{"compound": "ZrSnSe4", "space_group": "#82", "method": "PBEsol", "elastic constant C44 [GPa]": 9.42, "Poisson's ratio (Hill average)": 0.298, "longitudinal speed of sound in a polycrystal [km/s]": 2.153, "transverse speed of sound in a polycrystal [km/s]": 1.156, "elastic Debye temperature [K]": 123.1}
{"compound": "MoV4", "space_group": "I4/m", "method": "MACE-MPA-0 (machine-learned potential)", "elastic constant C44 [GPa]": 22.74, "highest zone-centre vibration of the computed cell [cm⁻¹]": 266.4, "Poisson's ratio (Hill average)": 0.404, "longitudinal speed of sound in a polycrystal [km/s]": 5.988, "transverse speed of sound in a polycrystal [km/s]": 2.402, "elastic Debye temperature [K]": 337.0}
{"compound": "HfBiSb", "space_group": "P4/nmm", "system": "1 + 1 superlattice", "method": "HSE06", "elastic constant C44 [GPa]": 19.32, "highest zone-centre vibration of the computed cell [cm⁻¹]": 160.9, "Poisson's ratio (Hill average)": 0.323, "longitudinal speed of sound in a polycrystal [km/s]": 3.465, "transverse speed of sound in a polycrystal [km/s]": 1.773, "elastic Debye temperature [K]": 200.3}
{"compound": "HfTiFe3As2", "space_group": "#160", "system": "1 + 1 superlattice", "method": "MACE-MPA-0+D3(BJ) (machine-learned potential)", "elastic constant C44 [GPa]": 88.99, "highest zone-centre vibration of the computed cell [cm⁻¹]": 283.7, "Poisson's ratio (Hill average)": 0.335, "longitudinal speed of sound in a polycrystal [km/s]": 5.916, "transverse speed of sound in a polycrystal [km/s]": 2.945, "elastic Debye temperature [K]": 415.8}
{"compound": "Lu2SbAs", "space_group": "#166", "method": "PET-MAD-S 1.6 (machine-learned potential)", "elastic constant C44 [GPa]": 67.15, "highest zone-centre vibration of the computed cell [cm⁻¹]": 175.7, "Poisson's ratio (Hill average)": 0.208, "longitudinal speed of sound in a polycrystal [km/s]": 4.015, "transverse speed of sound in a polycrystal [km/s]": 2.439, "elastic Debye temperature [K]": 274.6}
{"compound": "Ti2ON", "space_group": "#189", "system": "1 + 1 superlattice", "method": "SevenNet-l3i5 (machine-learned potential)", "elastic constant C44 [GPa]": 90.00, "Poisson's ratio (Hill average)": 0.281, "longitudinal speed of sound in a polycrystal [km/s]": 7.714, "transverse speed of sound in a polycrystal [km/s]": 4.255, "elastic Debye temperature [K]": 640.2}
{"compound": "BaMg2AuCd", "space_group": "#107", "method": "SevenNet-0 (machine-learned potential)", "remark": "doubtful: it relaxed to a cell whose proportions differ from the given one's by over 8%", "elastic constant C44 [GPa]": 14.23, "highest zone-centre vibration of the computed cell [cm⁻¹]": 166.1, "Poisson's ratio (Hill average)": 0.364, "longitudinal speed of sound in a polycrystal [km/s]": 2.927, "transverse speed of sound in a polycrystal [km/s]": 1.355, "elastic Debye temperature [K]": 149.2}
{"compound": "SiSe2", "space_group": "#122", "method": "PET-MAD-S 1.6 (machine-learned potential)", "elastic constant C44 [GPa]": 30.84, "Poisson's ratio (Hill average)": 0.223, "longitudinal speed of sound in a polycrystal [km/s]": 3.580, "transverse speed of sound in a polycrystal [km/s]": 2.137, "elastic Debye temperature [K]": 237.3}
{"compound": "greenockite (CdS)", "method": "PBEsol", "elastic constant C44 [GPa]": 15.00, "Poisson's ratio (Hill average)": 0.371, "longitudinal speed of sound in a polycrystal [km/s]": 4.187, "transverse speed of sound in a polycrystal [km/s]": 1.893, "elastic Debye temperature [K]": 217.9, "experimental value": "C44 = 14.9 GPa, Poisson's ratio = 0.38 (hexagonal, polycrystal, 293 K), longitudinal speed of sound = 4.5 km/s (300 K), transverse speed of sound = 1.79 km/s, Debye temperature = 219 K"}
{"compound": "Ti4Ir", "space_group": "I4/m", "method": "MACE-MPA-0 (machine-learned potential)", "elastic constant C44 [GPa]": 64.13, "highest zone-centre vibration of the computed cell [cm⁻¹]": 244.7, "Poisson's ratio (Hill average)": 0.352, "longitudinal speed of sound in a polycrystal [km/s]": 5.396, "transverse speed of sound in a polycrystal [km/s]": 2.578, "elastic Debye temperature [K]": 342.1}
{"compound": "MgNb2C", "space_group": "R-3m", "method": "PET-MAD-S 1.6 (machine-learned potential)", "elastic constant C44 [GPa]": 56.63, "highest zone-centre vibration of the computed cell [cm⁻¹]": 647.5, "Poisson's ratio (Hill average)": 0.273, "longitudinal speed of sound in a polycrystal [km/s]": 6.536, "transverse speed of sound in a polycrystal [km/s]": 3.650, "elastic Debye temperature [K]": 486.2}
{"compound": "LaZrP2", "space_group": "#166", "method": "PET-OMat-S (machine-learned potential)", "elastic constant C44 [GPa]": 82.48, "highest zone-centre vibration of the computed cell [cm⁻¹]": 321.9, "Poisson's ratio (Hill average)": 0.257, "longitudinal speed of sound in a polycrystal [km/s]": 5.628, "transverse speed of sound in a polycrystal [km/s]": 3.220, "elastic Debye temperature [K]": 378.2}
{"compound": "CdZn5Se3S3", "space_group": "R3", "system": "1 + 1 superlattice", "method": "Stillinger-Weber (force field)", "elastic constant C44 [GPa]": 34.72, "highest zone-centre vibration of the computed cell [cm⁻¹]": 439.1, "Poisson's ratio (Hill average)": 0.306, "longitudinal speed of sound in a polycrystal [km/s]": 5.264, "transverse speed of sound in a polycrystal [km/s]": 2.781, "elastic Debye temperature [K]": 329.6}
{"compound": "Pd4NiCu3", "space_group": "#123", "method": "PBEsol", "elastic constant C44 [GPa]": 119.2, "Poisson's ratio (Hill average)": 0.384, "longitudinal speed of sound in a polycrystal [km/s]": 4.833, "transverse speed of sound in a polycrystal [km/s]": 2.097, "elastic Debye temperature [K]": 300.6}
{"compound": "rutile-type RuO2", "method": "PET-OMat-S (machine-learned potential)", "elastic constant C44 [GPa]": 116.0, "Poisson's ratio (Hill average)": 0.316}
{"compound": "Ti2Fe3As2", "space_group": "#160", "method": "MACE-MPA-0+D3(BJ) (machine-learned potential)", "elastic constant C44 [GPa]": 78.59, "Poisson's ratio (Hill average)": 0.359, "longitudinal speed of sound in a polycrystal [km/s]": 6.975, "transverse speed of sound in a polycrystal [km/s]": 3.270, "elastic Debye temperature [K]": 469.7}
{"compound": "Zr2Ti2Mn3Rh", "space_group": "#123", "system": "4 + 4 superlattice", "method": "PET-OMat-S (machine-learned potential)", "remark": "doubtful: it relaxed to a cell whose proportions differ from the given one's by over 8%", "elastic constant C44 [GPa]": 39.46, "Poisson's ratio (Hill average)": 0.341, "longitudinal speed of sound in a polycrystal [km/s]": 5.413, "transverse speed of sound in a polycrystal [km/s]": 2.662, "elastic Debye temperature [K]": 359.6}
{"compound": "InAlSe3", "space_group": "#160", "method": "SevenNet-l3i5+D3(BJ) (machine-learned potential)", "elastic constant C44 [GPa]": 8.51, "highest zone-centre vibration of the computed cell [cm⁻¹]": 418.6, "Poisson's ratio (Hill average)": 0.313}
{"compound": "BaCuSb", "space_group": "#194", "method": "r²SCAN", "elastic constant C44 [GPa]": 30.57, "Poisson's ratio (Hill average)": 0.233, "longitudinal speed of sound in a polycrystal [km/s]": 3.864, "transverse speed of sound in a polycrystal [km/s]": 2.280, "elastic Debye temperature [K]": 244.1}
{"compound": "NbNi3", "space_group": "#194", "method": "SevenNet-l3i5 (machine-learned potential)", "elastic constant C44 [GPa]": 38.40, "highest zone-centre vibration of the computed cell [cm⁻¹]": 249.1, "Poisson's ratio (Hill average)": 0.408, "longitudinal speed of sound in a polycrystal [km/s]": 5.351, "transverse speed of sound in a polycrystal [km/s]": 2.113, "elastic Debye temperature [K]": 308.3}
{"compound": "Fe4Pt6CoNi", "space_group": "P4/mmm", "system": "1 + 1 superlattice", "method": "EAM (force field)", "elastic constant C44 [GPa]": 89.56, "Poisson's ratio (Hill average)": 0.377, "longitudinal speed of sound in a polycrystal [km/s]": 4.236, "transverse speed of sound in a polycrystal [km/s]": 1.883, "elastic Debye temperature [K]": 270.4}
{"compound": "Fe3Pd4Ni", "space_group": "#139", "method": "PBEsol", "elastic constant C44 [GPa]": 116.7, "Poisson's ratio (Hill average)": 0.306, "longitudinal speed of sound in a polycrystal [km/s]": 5.528, "transverse speed of sound in a polycrystal [km/s]": 2.922, "elastic Debye temperature [K]": 412.9}
{"compound": "Y5B", "space_group": "#166", "method": "MACE-MPA-0 (machine-learned potential)", "elastic constant C44 [GPa]": 19.99, "highest zone-centre vibration of the computed cell [cm⁻¹]": 335.2, "Poisson's ratio (Hill average)": 0.288, "longitudinal speed of sound in a polycrystal [km/s]": 3.888, "transverse speed of sound in a polycrystal [km/s]": 2.120, "elastic Debye temperature [K]": 230.0}
{"compound": "In3P2As", "space_group": "#119", "method": "MACE-MPA-0 (machine-learned potential)", "elastic constant C44 [GPa]": 35.62, "Poisson's ratio (Hill average)": 0.320, "Vickers hardness (empirical estimate) [GPa]": 3.948, "longitudinal speed of sound in a polycrystal [km/s]": 4.524, "transverse speed of sound in a polycrystal [km/s]": 2.328, "elastic Debye temperature [K]": 256.8}
{"compound": "YHf2N3", "space_group": "#164", "method": "PET-OMat-S (machine-learned potential)", "elastic constant C44 [GPa]": 165.9, "Poisson's ratio (Hill average)": 0.227, "longitudinal speed of sound in a polycrystal [km/s]": 6.208, "transverse speed of sound in a polycrystal [km/s]": 3.689, "elastic Debye temperature [K]": 524.2}
{"compound": "ScInSe2", "space_group": "#160", "method": "PET-OMat-S (machine-learned potential)", "elastic constant C44 [GPa]": 18.37, "highest zone-centre vibration of the computed cell [cm⁻¹]": 260.0, "Poisson's ratio (Hill average)": 0.279, "longitudinal speed of sound in a polycrystal [km/s]": 3.681, "transverse speed of sound in a polycrystal [km/s]": 2.039, "elastic Debye temperature [K]": 228.6}
{"compound": "Zr2Cu2SnSiP2", "space_group": "#115", "method": "PET-MAD-S 1.6 (machine-learned potential)", "elastic constant C44 [GPa]": 73.69, "highest zone-centre vibration of the computed cell [cm⁻¹]": 339.5, "Poisson's ratio (Hill average)": 0.252, "longitudinal speed of sound in a polycrystal [km/s]": 5.853, "transverse speed of sound in a polycrystal [km/s]": 3.371, "elastic Debye temperature [K]": 438.9}
{"compound": "Sr3MgSe4", "space_group": "P4/mmm", "method": "PET-MAD-S 1.6 (machine-learned potential)", "elastic constant C44 [GPa]": 25.72, "highest zone-centre vibration of the computed cell [cm⁻¹]": 228.1, "Poisson's ratio (Hill average)": 0.226, "longitudinal speed of sound in a polycrystal [km/s]": 4.536, "transverse speed of sound in a polycrystal [km/s]": 2.700, "elastic Debye temperature [K]": 291.2}
{"compound": "CuIn2AsS2", "space_group": "#119", "method": "PET-OMat-S (machine-learned potential)", "elastic constant C44 [GPa]": 32.60, "highest zone-centre vibration of the computed cell [cm⁻¹]": 289.9, "Poisson's ratio (Hill average)": 0.314, "longitudinal speed of sound in a polycrystal [km/s]": 4.268, "transverse speed of sound in a polycrystal [km/s]": 2.223, "elastic Debye temperature [K]": 255.9}
{"compound": "Ba2Sr2Pt2AuZn", "space_group": "#187", "system": "2 + 2 superlattice", "method": "PET-OMat-S (machine-learned potential)", "elastic constant C44 [GPa]": 5.19, "highest zone-centre vibration of the computed cell [cm⁻¹]": 147.9, "Poisson's ratio (Hill average)": 0.354, "longitudinal speed of sound in a polycrystal [km/s]": 2.662, "transverse speed of sound in a polycrystal [km/s]": 1.264, "elastic Debye temperature [K]": 126.9}
{"compound": "RbBrF", "space_group": "I4/mmm", "method": "PET-MAD-S 1.6+D3(BJ) (machine-learned potential)", "elastic constant C44 [GPa]": 4.84, "Poisson's ratio (Hill average)": 0.320, "longitudinal speed of sound in a polycrystal [km/s]": 3.114, "transverse speed of sound in a polycrystal [km/s]": 1.602, "elastic Debye temperature [K]": 180.0}
{"compound": "VCoNiSi3", "space_group": "R3m", "method": "SevenNet-l3i5 (machine-learned potential)", "elastic constant C44 [GPa]": 41.41, "highest zone-centre vibration of the computed cell [cm⁻¹]": 378.3, "Poisson's ratio (Hill average)": 0.419, "longitudinal speed of sound in a polycrystal [km/s]": 6.923, "transverse speed of sound in a polycrystal [km/s]": 2.584, "elastic Debye temperature [K]": 367.5}